Task: estimate the WC result for CaHg2Sb2 in I4/mmm (at 4 GPa).
Answer: density of states within about 0.2 eV of the Fermi level 0.465 states/eV per atom

Q: What does SCAN give for WVS4 in P-6m2 (-3% biaxial strain in the (0001) plane, other dimensions held)?
A: The density of states within about 0.2 eV of the Fermi level is 0.136 states/eV per atom, the spin polarisation near the Fermi level is -44.34 % and the largest spin moment on one atom is 0.919 μB.

Task: estimate the DFT-LDA result for TaWCSi in R3m.
Answer: density of states within about 0.2 eV of the Fermi level 0.703 states/eV per atom

Q: What does RPBE give for WMo in P4/mmm (on the lattice of WRu)?
A: The density of states within about 0.2 eV of the Fermi level is 1.156 states/eV per atom and the mean Fermi velocity is 4.927 10⁵ m/s.

Task: estimate the DFT-LDA result for TiMoCo4 in F-43m.
Answer: density of states within about 0.2 eV of the Fermi level 1.672 states/eV per atom

Task: estimate the r2SCAN+D3(BJ) result for Sn2Se3Te in P3m1.
Answer: density of states within about 0.2 eV of the Fermi level 0.490 states/eV per atom

Task: estimate the DFT (PBE) result for Li3Al2Bi2 in C2/m.
Answer: density of states within about 0.2 eV of the Fermi level 0.221 states/eV per atom

Task: estimate the DFT (PBE) result for A15 V3Ga (+2% biaxial strain in the (001) plane, other dimensions held).
Answer: density of states within about 0.2 eV of the Fermi level 1.880 states/eV per atom, spin polarisation near the Fermi level -3.86 %, largest spin moment on one atom 0.115 μB and mean in-plane stress, positive in tension 6.522 GPa

Task: estimate the DFT (PBE) result for a 2D sheet of ScVTe10 (+0.8% biaxial strain in its plane).
Answer: density of states within about 0.2 eV of the Fermi level 0.380 states/eV per atom, spin polarisation near the Fermi level 34.31 %, largest spin moment on one atom 1.138 μB, energy relative to the unstrained cell 1.024 meV/atom and mean in-plane stress, positive in tension 0.485 N/m

Q: What does DFT (PBEsol) give for TaRuAgAl in F-43m?
A: The density of states within about 0.2 eV of the Fermi level is 0.950 states/eV per atom and the mean Fermi velocity is 2.569 10⁵ m/s.

Task: estimate the DFT-LDA result for NiAs-type MoN.
Answer: density of states within about 0.2 eV of the Fermi level 0.452 states/eV per atom and mean Fermi velocity 7.143 10⁵ m/s

Q: What does PBE+rVV10L give for Sr2RuNbO6 in P4/mmm?
A: The density of states within about 0.2 eV of the Fermi level is 0.245 states/eV per atom and the largest spin moment on one atom is 0.888 μB.